Calculated properties

the gas-phase ion-pair formation e⁻ + ZnCl2(CO) → ZnCl(CO)⁺ + Cl⁻ + e⁻ was studied in CCSD(T)//ωB97X-D3(BJ) (remark: not checked against measurements), where its 0 K thermochemical limit for the reaction equals 8.06 eV.

Within B2GP-PLYP-D3(BJ)//ωB97X-D3(BJ), dissociative electron attachment to gas-phase SbF5 yielding SbF4⁻ + F (remark: not checked against measurements) is found to have a 0 K thermochemical limit for the reaction of -0.45 eV.

the gas-phase dissociative ionization e⁻ + Si2H5(NiPr2) → SiH3SiH2NCH(CH3)2 + iPr⁺ + 2 e⁻ (parent molecule: (diisopropylamino)disilane) was studied in ωB97M-V//ωB97X-D3(BJ) (remark: not checked against measurements), where its 0 K thermochemical limit for the reaction equals 10.66 eV.

Within PBE0-D3(BJ)//ωB97X-D3(BJ), the gas-phase dissociative ionization e⁻ + Al(iBu)Cl2 → AlCl2⁺ + iBu + 2 e⁻ (remark: not checked against measurements) is found to have a 0 K thermochemical limit for the reaction of 11.21 eV.

Within B2GP-PLYP-D3(BJ)//ωB97X-D3(BJ), the gas-phase dissociative electron attachment e⁻ + Hf(NMe2)3(OH) → Hf(NMe2)2(OH)⁻ + NMe2 (remark: not checked against measurements) is found to have a 0 K thermochemical limit for the reaction of 3.87 eV.

dissociative electron attachment to gas-phase OsOF4 yielding OsOF3⁻ + F was studied in ωB97M-V//ωB97X-D3(BJ) (remark: not checked against measurements), where its 0 K thermochemical limit for the reaction equals 0.13 eV.

the gas-phase dissociative electron attachment e⁻ + AlMeCl2 → AlCl2 + CH3⁻ was studied in B2GP-PLYP-D3(BJ)//ωB97X-D3(BJ) (remark: not checked against measurements), where its 0 K thermochemical limit for the reaction equals 3.54 eV.

Within B2GP-PLYP-D3(BJ)//ωB97X-D3(BJ), the SiI2⁺ + H + 2e⁻ channel in electron ionization of gaseous SiHI2 (remark: not checked against measurements) is found to have a 0 K thermochemical limit for the reaction of 10.67 eV.

Within r2SCAN-D4//ωB97X-D3(BJ), the gas-phase dissociative electron attachment e⁻ + C5F10O → CF3C(O)C(CF3)2 + F⁻ (parent molecule: perfluoro(3-methyl-2-butanone)) (remark: not checked against measurements) is found to have a 0 K thermochemical limit for the reaction of 0.93 eV.

Within PBE0-D3(BJ)//ωB97X-D3(BJ), the gas-phase dissociative ionization e⁻ + BMe(PH3) → B(PH3) + CH3⁺ + 2 e⁻ (remark: not checked against measurements; a ground state's spin is unsure) is found to have a 0 K thermochemical limit for the reaction of 13.89 eV.

Within ωB97M-V//ωB97X-D3(BJ), the gas-phase dissociative electron attachment e⁻ + SnHMe3 → SnHMe2 + CH3⁻ (remark: not checked against measurements) is found to have a 0 K thermochemical limit for the reaction of 2.91 eV.

Within ωB97M-V//ωB97X-D3(BJ), the inelastic electron–ClO3F collision yielding the anion O⁻ and a ClO2F⁺ cation made of loosely bound fragments in the gas phase (remark: not checked against measurements) is found to have a 0 K thermochemical limit for the reaction of 13.19 eV.

Within CCSD(T)//ωB97X-D3(BJ), the gas-phase dissociative electron attachment e⁻ + SbCl2Br → SbClBr⁻ + Cl (remark: not checked against measurements; a ground state's spin is unsure) is found to have a 0 K thermochemical limit for the reaction of 1.40 eV.

Within PBE0-D3(BJ)//ωB97X-D3(BJ), the gas-phase dissociative electron attachment e⁻ + Ge(SiMe3)Cl3 → GeCl3 + SiMe3⁻ (remark: not checked against measurements) is found to have a 0 K thermochemical limit for the reaction of 2.61 eV.

the electron-induced dipolar dissociation of gaseous SiCl2(SH) into Cl⁻ and SiCl(SH)⁺ was studied in ωB97M-V//ωB97X-D3(BJ) (remark: not checked against measurements), where its 0 K thermochemical limit for the reaction equals 8.22 eV.

Within CCSD(T)//ωB97X-D3(BJ), the NH2⁻ + B(NH2) fragmentation channel in DEA to gaseous B(NH2)2 (remark: not checked against measurements) is found to have a 0 K thermochemical limit for the reaction of 3.06 eV.

dissociative electron ionisation of an isolated YCl3(CO) molecule giving neutral YCl2(CO), Cl⁺ and 2 outgoing electrons was studied in B2GP-PLYP-D3(BJ)//ωB97X-D3(BJ) (remark: not checked against measurements), where its 0 K thermochemical limit for the reaction equals 18.04 eV.

Within PBE0-D3(BJ)//ωB97X-D3(BJ), dissociative electron ionisation of an isolated AsBr2 molecule giving neutral AsBr, Br⁺ and 2 outgoing electrons (remark: not checked against measurements) is found to have a 0 K thermochemical limit for the reaction of 14.42 eV.

Within r2SCAN-D4//ωB97X-D3(BJ), dissociative electron ionisation of an isolated NbO2F molecule giving neutral NbOF, O⁺ and 2 outgoing electrons (remark: not checked against measurements) is found to have a 0 K thermochemical limit for the reaction of 20.55 eV.

Within B2GP-PLYP-D3(BJ)//ωB97X-D3(BJ), the gas-phase dissociative ionization e⁻ + MoO2Cl2(OMe2) → MoOCl2(OMe2)⁺ + O + 2 e⁻ (remark: not checked against measurements) is found to have a 0 K thermochemical limit for the reaction of 13.30 eV.

Within B2GP-PLYP-D3(BJ)//ωB97X-D3(BJ), the gas-phase dissociative ionization e⁻ + CuH(acac) → Cu(acac)⁺ + H + 2 e⁻ (acac: acetylacetonato) (remark: not checked against measurements) is found to have a 0 K thermochemical limit for the reaction of 9.59 eV.

Within r2SCAN-D4//ωB97X-D3(BJ), the gas-phase dissociative ionization e⁻ + InCl2(AsH3) → InCl(AsH3) + Cl⁺ + 2 e⁻ (remark: not checked against measurements) is found to have a 0 K thermochemical limit for the reaction of 15.29 eV.

Within B2GP-PLYP-D3(BJ)//ωB97X-D3(BJ), the electron-induced dipolar dissociation of gaseous SbS2 into S⁻ and SbS⁺ (remark: not checked against measurements) is found to have a 0 K thermochemical limit for the reaction of 8.03 eV.

the gas-phase dissociative ionization e⁻ + SnH3(NHMe) → SnH2(NHMe) + H⁺ + 2 e⁻ was studied in CCSD(T)//ωB97X-D3(BJ) (remark: not checked against measurements), where its 0 K thermochemical limit for the reaction equals 16.67 eV.